With r2SCAN ΔSCF on r2SCAN+rVV10 geometries, we obtain for a surface Hf atom (bonded to 5 F and 3 O; 2.1 Å below the adsorbate-free surface's top heavy atom; one of 2 alike) beside intact adsorbed TiCl4 on fluorinated monoclinic HfO2(-111), with 18.3 F per nm² (coverage 0.76 per nm²) (remark: its lab check passed, but had no case like this; the surface is metastable, as it has a lower form; partly dissociated, with a bond stretched by over 18%; a bond of the surface opens; less sure for a transition metal in a compound) a core-level Hf 4f7/2 binding-energy shift (relative to the substrate's own line) of 0.47 eV, an initial-state part of the Hf 4f7/2 shift (relative to the substrate's own line) of 0.10 eV and a final-state (screening) part of the Hf 4f7/2 shift (relative to the substrate's own line) of 0.37 eV. Calculations on gaseous PMe2(OiPr) (name: isopropoxydimethylphosphine) with binary-encounter-Bethe (BEB) theory on Hartree-Fock orbitals with an ωB97M-V threshold (remark: not checked against measurements) yield a total electron-impact ionization cross section at 10 eV of 0.357 Å², a total electron-impact ionization cross section at 12 eV of 0.858 Å², a total electron-impact ionization cross section at 15 eV of 2.11 Å², a total electron-impact ionization cross section at 20 eV of 6.04 Å², a total electron-impact ionization cross section at 30 eV of 12.1 Å² and a total electron-impact ionization cross section at 50 eV of 17.2 Å². With HISS, we obtain for oxygen vacancy with incorporated fluorine near the interface between amorphous La2O3 and the amorphous SiO2 beneath it (at a depth of 6.1 Å in amorphous La2O3 from interface 1) (remark: one site in one model; a metastable level in HSE06; includes a wider rearrangement of the stack; involves a charge at which the stack's own anions bond to each other; the same calculation in HSE06 missed its lab check) a transition level above valence band of amorphous La2O3 (+3/+2) of 2.36 eV. Calculations on HCOOH* dissociation to COOH* + H* at the (100) surface of rhodium with rev-vdW-DF2 (remark: this method missed its lab check) yield an activation barrier from the adsorbed reactant of 0.22 eV and an energy of the transition state relative to the gas-phase reactant of -0.56 eV. Calculations on a C atom (bonded to 3 H and O) of intact adsorbed MeOH on hydroxylated hexagonal La2O3(0001) surface at a coverage of 10.0 OH nm⁻² (areal coverage of 0.83 per square nanometer) with r2SCAN ΔSCF on r2SCAN+rVV10 geometries (remark: not checked against measurements; one of several forms of this termination; the surface is metastable, as it has a lower form; a bond of the surface opens; a little less sure, as it converged slowly) yield a core-level C 1s binding-energy shift (relative to C bonded to 3 H and O in gaseous MeOH) of -2.01 eV and a final-state (screening) part of the C 1s shift (relative to C bonded to 3 H and O in gaseous MeOH) of -1.55 eV. Calculations on a C atom (in C10H10O3Sc; bonded to H, 2 C and Sc; C-C 1.41 to 1.42 Å, C-Sc 2.45 Å; one of 5 alike) of the adsorbed product of the step O-Sc(C5H5)2* + O3 → O-Sc(C5H5)(C5H5O3)* (earlier: ScCp3 binds at O-H and loses Cp as CpH) on (101) surface of α-cristobalite SiO2 with a single-silanol density of 4.9 nm⁻² (areal coverage of 0.61 per square nanometer) with r2SCAN on r2SCAN+rVV10 geometries (remark: the product may have lower forms) yield a Bader charge of C (ground state) of -0.18 e, a Bader charge of C (with the core hole, counting its charge) of -1.29 e, an adsorbate's gain of Bader electrons with the core hole (which overstates the charge transfer) of 0.10 and a range of the initial-state C 1s shifts over the like atoms (highest less lowest) of 0.10 eV. Calculations on an ordered monolayer of the silanetriol C11H24O3Si (O-H* + R-Si(OH)3 → O-Si(OH)2R* + H2O, R = undec-10-enyl) on OH-terminated 4H-SiC(0001), one OH per outermost Si atom with optB88-vdW on rev-vdW-DF2 geometries (remark: not checked against measurements; on the hexagonally stacked one of this polytype's two terraces; the silanes aren't cross-linked; a small difference, which magnifies errors) yield a reaction energy per added molecule (on going from 3.49 to 4.07 per nm², negative if favourable) of -1.8 eV and a reaction energy per added molecule (on going from 4.07 to 4.88 per nm², negative if favourable) of 1.6 eV. Calculations on the reaction 1/2 [Cu(iPr-amd)]2(g) + 1/4 [Al(CH3)3]2(g) → Cu(s) + 1/2 Al(iPr-amd)(CH3)2(g) + 1/2 CH3CH(CH3)NC(CH3)NC(CH3)CH3(g) + 1/2 CH4(g) (iPr-amd: N,N'-diisopropylacetamidinate) with optB88-vdW//rev-vdW-DF2 (remark: this method missed its lab check, putting depositions too far uphill) yield an electronic reaction energy of -0.84 eV, a reaction free energy with each gas at 1 bar (200 °C) of -1.53 eV, a reaction free energy with each gas at 1 bar (300 °C) of -1.66 eV and a reaction free energy with each gas at 1 bar (400 °C) of -1.80 eV. With r²SCAN, we obtain for a pair made of phosphorus incorporated on the silicon sublattice and a vacancy on the nitrogen sublattice in β-Si3N4 (3-fold Si-coordinated N site, mean distance 1.74 Å, total magnetic moment 0 μB for q = -2 and 1 μB for q = -3) (remark: it has rearranged away from the named sites) a mass-weighted displacement ΔQ between the charge states (-2/-3) of 4.36 amu^½ Å and a largest displacement of an atom between the charge states (-2/-3) of 0.57 Å. Calculations on the reaction Mn* + 2 Cl* + HBr(g) → Mn vacancy + MnClBr(g) + HCl(g) at a top Mn atom (originally bonded to 5 Cl) on MnCl2(10-14) facet (1.58 nm² surface cell) with HSE06-D3(BJ)//r2SCAN+rVV10 (remark: r2SCAN+rVV10 missed its lab check on which materials etch) yield an overall reaction energy per atom removed of 2.88 eV. With GGA-PBEsol, we obtain for Cu self-diffusion along the coincidence interface of Cu(111) with Ta-terminated trigonal Ta2N(0001) (13:9 lattice match, 13.9° rotation, strains of -1.2% and -1.2% in Ta2N) (remark: the same calculation in r2SCAN missed its lab check; an idealized interface) an activation energy including any defect formation (along [-101]) of 1.46 eV, an activation energy including any defect formation (along [1-21]) of 1.46 eV and an activation energy in the easiest direction minus the bulk's of -0.61 eV. With GGA-PBEsol, we obtain for Ir diffusion in bulk hcp Ru (remark: the same calculation in r2SCAN missed its lab check) an energy of the substitutional Ir above the most stable state of Ir there of 0.00 eV and an energy of the pair of substitutional Ir and a vacancy on Ru sites above the most stable state of Ir there of 3.01 eV. Calculations on manganese incorporated on the aluminum sublattice in wurtzite AlN (μ_tot(q = 0) = 4 μB, μ_tot(q = -1) = 5 μB) with HISS (remark: from an extrapolated curve; such barriers missed their lab check, and real ones can be far lower) yield a classical capture barrier from the configuration-coordinate curves (hole capture at charge -1) of 1.05 eV. With HSE, we obtain for sulfur incorporated on the oxygen sublattice in α-quartz GeO2 (P3121, No. 152) (charge +1, spin 1/2, about C1 symmetry, nucleus: Ge with 3 O at 1.72 Å and 1 S at 2.26 Å, 2.26 Å from the atom with the most spin, mean of 2 alike) (remark: a lower, rearranged state exists; the isotropic part lacks core polarization) a principal ⁷³Ge hyperfine value (smallest in size) of 8.67 MHz, a principal ⁷³Ge hyperfine value (middle in size) of 8.83 MHz and a principal ⁷³Ge hyperfine value (largest in size) of 10.3 MHz. Calculations on a pair made of aluminum incorporated on the zirconium sublattice and hydrogen in an interstitial position in ordered Hf0.5Zr0.5O2 (Pc, No. 7) (net magnetization 1 μB (q = -1), 0 μB (q = -2), metastable geometry for q = -2) with r²SCAN (remark: one charge is never the lowest (negative U); one charge would lose its carrier to a band; such values missed their lab check) yield a relaxation energy (charge -1, from the geometry of charge -2) of 0.78 eV, a Huang Rhys factor (charge -1, from the geometry of charge -2) of 22, an effective phonon energy (charge -1, along the -1/-2 configuration coordinate) of 26 meV and an effective phonon energy (charge -2, along the -1/-2 configuration coordinate) of 27 meV. With LAK ΔSCF on r2SCAN geometries, we obtain for a Zn atom (neighbours O at 1.93, 1.96, 1.99 and 2.04 Å; nearest metal Ga at 2.97 Å; 2.04 Å from the defect) at an O vacancy (charge +2; the missing O was bonded to 1 In and 2 Zn; nearest metals Zn at 2.0 Å, In at 2.2 Å, Zn at 2.4 Å, Ga at 2.7 Å and Ga at 2.7 Å) in amorphous InGaZnO4 (remark: not checked against measurements; a learned potential made the glass; without the cell's charged background, about 0.2 eV higher per unit of positive charge) a core-level Zn 2p binding-energy shift (relative to its element's mean in the defect-free film) of 0.06 eV.